Crystal & Space group & System & Theory & Remark & Result \\
\hline
MgZn3Se4 & P-43m & Nb on Zn's site, an ordered alloy & HSE06 & - & ZPL of the conduction-band-to-defect transition (initial charge state +2) 2.01 eV; reorganization energy for electron capture by the q = +2 defect 0.34 eV; average phonon energy ⟨ħω⟩ for electron trapping at a defect of charge +2 27 meV; lower bound on the electron–phonon coupling strength (Huang–Rhys S) for electron capture at defect charge +2 12.5; classical energy barrier to non-radiative electron capture by the defect in charge state +2 2.04 eV; E_em (radiative e⁻ capture, initial charge +2) 1.67 eV \\
wurtzite zinc(II) oxide & - & Pt_i & r2SCAN with HSE06 band edges & a lower state may be missing & 0–0 transition energy for hole capture starting from charge state 0 1.53 eV \\